Computed values

clean iridium (111) surface, ordered monolayer of the phosphonic acid C11H25O3P (R-PO(OH)2 → RPO3H* + ½ H2, R = undecyl), grafting density 4.49 molecules/nm², 2 per simulation cell by rev-vdW-DF2 (remark: this kind of calculation missed its lab check) -> molecular layer thickness, taken as the vertical distance from the uncoated surface's top atom to the layer's top atom, H not counted 14.7 Å
N₂H₄* → 2 NH₂* on O-precovered Ru(101̄5) (8.9 O/nm²), simulation cell of 1.35 nm² in the surface plane by harmonic transition-state theory on rev-vdW-DF2 (remark: this method missed its lab check on clean surfaces' barriers; the layer rearranges into a higher form than its reference, and a lower one may exist; the search may have missed a lower arrangement of the layer; any barrier to entering the layer is left out) -> log10 of the probability of reaction per impinging gas molecule at 300 °C, provided the layer does not block it 0.0